Calculated properties

Crystal & Symmetry & Case & Method & Remark & Total magnetic moment per atom [μB/atom] \\
\hline
HfTaTi2O8 & C2/m & +1.5% biaxial strain in the (001) plane & PBEsol & - & 0.1 \\
Au$_5$Mo & P2/m, No. 10 & (001) in-plane biaxial strain of +1.6% & LDA & - & 0.0 \\
Ta2MnPt9 & P4/mmm & on the lattice of Zr2MnPt9 & PBEsol & - & 0.4 \\
Cu$_2$FMnO$_2$ & P$\bar{1}$, No. 2 & - & r2SCAN & - & 0.7 \\
1T-Li$_2$NiO$_2$ & - & up-up-down spin configuration & r2SCAN & - & 0.1 \\
AgCo$_4$ & I4/m, No. 87 & - & PBEsol & - & 1.3 \\
Mn2Fe2PdNi3 & C2/m & - & SOGGA & - & 0.0 \\
MnFe8Pt2Pd & Amm2 & +6.75% shear strain between [001] and [010] & EV93 & not the ground state & 2.3 \\
MgFePd6 & P4/mmm & - & PBEsol+SOC & - & 0.5 \\
Co$_2$Cu$_2$Pt & R$\bar{3}$m, No. 166 & - & PBEsol & - & 0.7 \\
Pt$_6$FeCr & #123 & -1.6% equibiaxial strain in (110) & r2SCAN & - & 1.0 \\
Cu2InMnSe4 & I-42m & - & MS-PBEl & - & 0.5 \\